First-principles data

Formula, Symmetry, Case, Method, Remark, Result
monoclinic ZrO2, P21/c, Ca on Zr's site next to Mg on Zr's site, PBE0, the host may rearrange around Ca_Zr–Mg_Zr(-1), binding energy (positive if they attract) (Ca_Zr(-1) + Mg_Zr(0) → Ca_Zr–Mg_Zr(-1)) 1.24 eV
ferroelectric orthorhombic hafnium oxide, -, complex of Si on the Hf site and a missing Hf atom, HSE06 hybrid DFT, Si_Hf–v_Hf(-4) may not be converged; v_Hf(-4) may not be converged; v_Hf can rearrange into a lower defect, binding energy (positive if they attract) (Si_Hf(0) + v_Hf(-4) → Si_Hf–v_Hf(-4)) 1.41 eV
β-gallium oxide, C2/m, complex of Be on the Ga site and S on the O site, PBE0, -, binding energy (positive if they attract) (Be_Ga(-1) + S_O(+2) → Be_Ga–S_O(+1)) 1.52 eV; binding energy (positive if they attract) (Be_Ga(-1) + S_O(0) → Be_Ga–S_O(-1)) 0.44 eV
wurtzite AlN, P63mc, Ca on Al's site next to Zn on Al's site, r2SCAN meta-GGA, -, binding energy (positive if they attract) (Ca_Al(+1) + Zn_Al(0) → Ca_Al–Zn_Al(+1)) 0.30 eV; binding energy (positive if they attract) (Ca_Al(0) + Zn_Al(0) → Ca_Al–Zn_Al(0)) 0.36 eV; binding energy (positive if they attract) (Ca_Al(0) + Zn_Al(-1) → Ca_Al–Zn_Al(-1)) 0.43 eV; binding energy (positive if they attract) (Ca_Al(-1) + Zn_Al(-1) → Ca_Al–Zn_Al(-2)) -0.54 eV